Compound, Symmetry, Functional, Computed band-gap energy [eV], lab value
ZnTa2O6, Pbcn, r2SCANh, 4.43, band gap 4.36 eV